| Crystal | Symmetry | Case | Method | Result |
|---|---|---|---|---|
| Sr2Ca3Bi4 | P2_1/c | (10-2)-oriented surface | r2SCAN+rVV10 | surface energy 0.68 J/m2 |
| CdAsP | C2 | - | G0W0 with spin-orbit coupling | calculated energy gap 1.25 eV |
| PbHf(BO3)2 | R-3 | - | DFT (r2SCAN) | bulk modulus K 116 GPa |
| orthorhombic NiGe | Pnma | - | DFT (PBEsol) | E_f -0.37 eV atom⁻¹ |